Calculated properties

DFT-PBEsol predicts that a (111) slab of C15 ZrW$_{2}$ has a work function Φ of 3.18 eV.

DFT-r2SCAN predicts that a (210) slab of ErPt (space group Pnma) has a work function Φ of 3.49 eV.

r2SCAN+rVV10 predicts that a (101) slab of La$_{3}$CuSn$_{2}$ (space group Pnma) has a work function Φ of 2.74 eV.

DFT-r2SCAN predicts that the (132) surface of Ti7Ta8SnC16 (space group P-1) has a work function Φ of 3.84 eV.

DFT-r2SCAN predicts that a (111) slab of Th$_{2}$Al (space group I4/mcm) has a work function Φ of 3.34 eV.

DFT-r2SCAN predicts that a (001) slab of NbAuAl$_{2}$ (space group P4/mmm) has a work function Φ of 4.98 eV.

DFT-r2SCAN gives a (01$\bar{1}$) slab of MnFe$_{4}$Ga (space group P$\bar{1}$) a work function Φ of 4.20 eV.

DFT-r2SCAN gives the (116) DyCo2Ge2 surface (space group #139) a work function Φ of 4.16 eV.